Simulation summary

Mg6AuPb2 in P-62m by PBEsol with the coupling to phonons => electronic specific heat coefficient γ 9.56 mJ/(mol K²)
CuBa2Si2P in P3m1 by PBEsol with the coupling to phonons => electronic specific heat coefficient γ 6.81 mJ/(mol K²)
AcCaSb in I4/mmm by PBEsol with the coupling to phonons => electronic specific heat coefficient γ 5.21 mJ/(mol K²)
Ni3InN in Pm-3m by PBEsol with the coupling to phonons => electronic specific heat coefficient γ 5.11 mJ/(mol K²)
PdPtAuH in I4mm by PBEsol with the coupling to phonons => electronic specific heat coefficient γ 4.01 mJ/(mol K²)
In2ThLa5 in I4/mmm by PBEsol with the coupling to phonons => electronic specific heat coefficient γ 74.48 mJ/(mol K²)
RhNb in P4/mmm by PBEsol with the coupling to phonons => electronic specific heat coefficient γ 6.79 mJ/(mol K²)